Calculated properties

crystal; symmetry; theory; bulk elastic modulus [GPa]
Ta2ReNi2; I4/mmm; r2SCAN; 262
Eu4Cr2N5H3; Pmmm, orthorhombic; r2SCAN; 135
Yb2Zr3O8; C2/m; r2SCAN; 132
Gd2CuAuGe2; Cm, monoclinic; r2SCAN; 91
RhPtAg2Cd4; P4/mmm, tetragonal; r2SCAN+rVV10; 119
ScTa3N4; P63/mmc, hexagonal; PBE; 305
La3MnP3Se; R3m, rhombohedral; r2SCAN; 67
SrI2; Fm-3m; r2SCAN; 24